Simulation summary

[PET-OMat corrected by r²SCAN] Sm2AcV3O12 (space group I41/amd), temperature: 1200: spread in axial thermal expansivity (largest minus smallest) from 300 to 1200 K, by molecular dynamics with an interatomic potential corrected by density functional theory = 7.1 ppm/°C, absolute value of the average linear CTE (300–1200 K) = 6.1 ppm/°C
[HSE] Al3O3N (space group #46): calculated direct band gap = 4.73 eV
[r²SCAN+U] MnMg3O4 (space group #221): enthalpy of formation = -2.7 eV atom⁻¹
[r²SCAN+U] MnHfO3 (space group R-3): maximum local moment m_max = 4.23 Bohr magnetons, saturation magnetization = 0.00 T, energy gain of the FM state over the most stable alternative spin configuration = -11 meV per magnetic atom